Calculated properties

the first transition state in the aqueous oxidation of the Ge-Ge bond of Ge(OH)2F-GeH3 (a cluster model of germanium) by H2O2, 3 further explicit waters, etchant at 1 mol/L, multistep oxidation; at this point: Ge-O forms and H transfer
functional: B3LYP-D4/C-PCM
interatomic distance r(Ge-Ge) for the bond to the departing group: 2.440 Å
magnitude of the imaginary vibrational frequency: 370 cm^-1
interatomic distance r(Ge-O) for the developing bond: 2.099 Å
entering group–reaction centre–leaving group angle: 92 degrees